| Formula | Symmetry | Theory | Heat of formation [eV atom⁻¹] |
|---|---|---|---|
| monoclinic Sc₃SbSe₆ | C2/m, monoclinic | r2SCAN+rVV10 | -1.5 |
| orthorhombic CuCo₂VS₄ | Cmm2, orthorhombic | r²SCAN | -0.7 |